Task: estimate the r²SCAN molecular dynamics result for one impact of a neutral 5 eV H atom on rearranged form of amorphous Al2O3 with F (incident along the normal, aimed at a point 0.1 Å from the highest Al atom, on a line that passes 0.84 Å from F 1.3 Å above the top and 0.10 Å from Al at the top, slab at 0 K) (remark: not checked against measurements; one trajectory, not a mean; a learned potential made the glass).
Answer: reflected H kinetic energy 4.28 eV, final-to-initial energy ratio of scattered H 85.6 %, polar emission angle of reflected hydrogen, measured from the target normal 55 ° and lab-frame scattering angle of reflected H w.r.t. its incident direction 125 °